{"compound": "Fe2CoPtNi2", "space_group": "P4mm", "method": "v2-sregTM", "net magnetic moment μ [μ_B/atom]": 1.47}
{"compound": "FeRh6Pd", "space_group": "Pmm2", "method": "HISS", "remark": "not the ground state", "net magnetic moment μ [μ_B/atom]": 1.47}
{"compound": "VFeCoGa", "space_group": "F-43m", "system": "uniaxial strain ∥ [001]: +1.6%, transverse dimensions constant", "method": "r2SCAN", "remark": "doubtful", "net magnetic moment μ [μ_B/atom]": 0.29}
{"compound": "MnFePd2", "space_group": "I4/mmm", "method": "PBEsol+SOC", "remark": "not the ground state", "net magnetic moment μ [μ_B/atom]": 1.94}
{"compound": "MnCr4Al", "space_group": "F-43m", "system": "using the WCr4Al cell parameters", "method": "LDA", "net magnetic moment μ [μ_B/atom]": 0.23}
{"compound": "Fe5Pt3", "space_group": "I-4m2", "system": "at 3 GPa", "method": "r2SCAN", "net magnetic moment μ [μ_B/atom]": 1.96}
{"compound": "Fe3Al2Ga", "space_group": "P-3m1", "method": "PBEsol+SOC", "net magnetic moment μ [μ_B/atom]": 0.34}
{"compound": "Y2ScTiO6", "space_group": "R-3", "method": "B1WC", "net magnetic moment μ [μ_B/atom]": 0.10}
{"compound": "VFeCoAu", "space_group": "Pmmm", "method": "r2SCAN", "remark": "doubtful", "net magnetic moment μ [μ_B/atom]": 0.40}
{"compound": "Ni5Cu3", "space_group": "R-3m", "method": "MVS", "remark": "doubtful", "net magnetic moment μ [μ_B/atom]": 0.39}
{"compound": "H4Pb2CuO4Br2", "space_group": "P4mm", "method": "SCAN", "net magnetic moment μ [μ_B/atom]": 0.08}
{"compound": "TiVO3", "space_group": "Pm-3m", "method": "SCAN", "remark": "not the ground state", "net magnetic moment μ [μ_B/atom]": 0.60}
{"compound": "Co5Ni", "space_group": "Cmmm", "system": "+0.8% axial strain in the [100] direction", "method": "LDA", "net magnetic moment μ [μ_B/atom]": 1.43}
{"compound": "Fe5Ir4", "space_group": "I4/mmm", "system": "[110]–[001] shear strain: +2.4%", "method": "HSE06", "remark": "not the ground state", "net magnetic moment μ [μ_B/atom]": 1.78}
{"compound": "CrCo5Cu2", "space_group": "I4/mmm", "method": "HSE06", "remark": "doubtful: the cell isn't fully relaxed", "net magnetic moment μ [μ_B/atom]": 1.73}
{"compound": "TiNiCo2", "space_group": "P4/mmm", "system": "2.5 GPa", "method": "rMS-RPBEl", "net magnetic moment μ [μ_B/atom]": 0.45}
{"compound": "Ni9ZnSn2", "space_group": "P4/mmm", "method": "PBEsol", "net magnetic moment μ [μ_B/atom]": 0.12}
{"compound": "AuNi2IO6", "space_group": "R3", "method": "PBEsol", "remark": "doubtful: the cells may be in different spin or electronic states, so their differences needn't come from the stated change", "net magnetic moment μ [μ_B/atom]": 0.19}
{"compound": "RbIrBiO6", "space_group": "P312", "method": "vdW-DF-C09", "net magnetic moment μ [μ_B/atom]": 0.11}
{"compound": "Ni3Fe", "space_group": "Pmmn", "system": "(001)-plane biaxial strain: -3%", "method": "LDA", "net magnetic moment μ [μ_B/atom]": 1.13, "experiment": "unstrained Ni3Fe (Cu3Au type, Pm-3m): saturation moment per atom = 1.2 μB (0 K, ordered state)"}
{"compound": "Rb2NaFeBr6", "space_group": "Fm-3m", "method": "PBEsol", "remark": "not the ground state", "net magnetic moment μ [μ_B/atom]": 0.50}
{"compound": "LuVPO", "space_group": "Pmma", "system": "(100)-plane biaxial strain: -1%", "method": "HSEsol", "net magnetic moment μ [μ_B/atom]": 0.00}
{"compound": "CsKRhF6", "space_group": "P3m1", "system": "[0001]–[1-100] shear strain: +4.5%", "method": "r2SCAN", "net magnetic moment μ [μ_B/atom]": 0.11}
{"compound": "NpNi2Ge2", "space_group": "P4/mmm", "system": "+1.5% axial strain in the [001] direction", "method": "HSE06", "net magnetic moment μ [μ_B/atom]": 0.04}
{"compound": "Mn5Au3", "space_group": "P4/mmm", "method": "LDA", "remark": "not the ground state", "net magnetic moment μ [μ_B/atom]": 2.10}
{"compound": "Mn4Co3Ni", "space_group": "P4/mmm", "method": "HSE06", "net magnetic moment μ [μ_B/atom]": 2.45}
{"compound": "PbTi2NbO6", "space_group": "Fm-3m", "system": "8 GPa", "method": "WC", "remark": "doubtful: a missing or small moment may come from starting with too little spin, or none", "net magnetic moment μ [μ_B/atom]": 0.00}
{"compound": "nickel orthosilicate spinel", "system": "5 GPa", "method": "r2SCAN", "net magnetic moment μ [μ_B/atom]": 0.57}
{"compound": "Mn2CoS2O4", "space_group": "Cm", "system": "+1.6% axial strain in the [010] direction", "method": "r²SCAN+rVV10", "net magnetic moment μ [μ_B/atom]": 0.74}
{"compound": "NpRh2Ge2", "space_group": "I4/mmm", "system": "(110)-plane biaxial strain: +1.5%", "method": "LDA (VWN)", "net magnetic moment μ [μ_B/atom]": 0.83}
{"compound": "Mg2Mn2S3Se", "space_group": "Cm", "system": "+1% axial strain in the [001] direction", "method": "MS2", "net magnetic moment μ [μ_B/atom]": 0.00}
{"compound": "MnRhCoSi", "space_group": "F-43m", "system": "(001)-plane biaxial strain: -2%", "method": "HSE12", "net magnetic moment μ [μ_B/atom]": 1.27}